Computed values

compound & case & theory & minimum Cu-O distance to the leaving ligand in the reactant [Å] & longest Cu-O bond length to the leaving ligand in the reactant [Å] & total Wiberg-Mayer bond order to the leaving ligand & net Bader charge on the leaving group in the reactant [e] & bond snapping energy (electronic, unrelaxed fragments) [kJ/mol] \\
\hline
gas-phase reaction Cu(mmp)2 → Cu(mmp) + mmp & mmp: 1-methoxy-2-methyl-2-propoxo & PBE0-D3(BJ) & 1.836 & 2.032 & 0.61 & -0.60 & 374 \\